Computed values

When LiAg$_{2}$SbSe$_{4}$ in P$\bar{4}$2m is calculated with PET-OMat-S (machine-learned potential), the formation energy is -0.25 eV per atom.

When Hf$_{4}$Ta$_{4}$TeSe$_{3}$ in I4mm is calculated with DFT-LDA, the formation energy is -0.72 eV per atom.

When Li$_{3}$AgLu$_{4}$S$_{8}$ (lithium silver lutetium sulfide) in P$\bar{3}$m1 is calculated with r²SCAN, the formation energy is -1.92 eV per atom.

When Ba$_{2}$CaMgCd$_{2}$Sb$_{2}$As$_{2}$ in Cm is calculated with HSE, the formation energy is -0.91 eV per atom.

When intermetallic Ba$_{3}$Au$_{4}$In$_{2}$ in C2/m is calculated with GGA-PBEsol, the formation energy is -0.63 eV per atom.

We ran r²SCAN on Ni7AuSn8 in P-3m1 and found that its formation energy is -0.19 eV per atom.

When orthorhombic silver indium sulfide is calculated with r²SCAN, the formation energy is -0.58 eV per atom.

We ran PBE+U on Cd$_{2}$CrAlO$_{5}$ (cadmium chromium aluminum oxide) in Ima2 and found that its formation energy is -2.01 eV per atom.

We ran vdW-DF-C09 on RuCrAs$_{2}$ (ruthenium chromium arsenide) in Pmc2$_{1}$ (remark: doubtful: it includes the strain energy of another functional's geometry) and found that its formation energy is -0.12 eV per atom.

When Au$_{4}$CoSn$_{2}$S$_{7}$ (gold cobalt tin sulfide) in C2 is calculated with mBEEF (remark: not the ground state; doubtful: it includes the strain energy of another functional's geometry), the formation energy is -0.26 eV per atom.

When Mn$_{2}$V$_{2}$Se$_{3}$S$_{3}$ in Pm is calculated with GGA-PBEsol, the formation energy is -0.73 eV per atom.

We ran MACE-MPA-0 (machine-learned potential) on Co$_{2}$Si$_{3}$ (cobalt silicide) in P$\bar{4}$c2 and found that its formation energy is -0.35 eV per atom.